Calculated properties

| Compound | System | Functional | Remark | Result |
|---|---|---|---|---|
| gaseous SH⁻ | singlet, anion of: sulfanyl radical | ωB97X-D3(BJ) | - | zero-point energy 0.167 eV; harmonic wavenumber 2699 cm-1 |
| CH₃CO* dissociation into CH₃* and CO* on Mo(110) | - | r2SCAN+rVV10//rev-vdW-DF2 | not checked against measurements | reaction energy (each species adsorbed separately) -0.08 eV |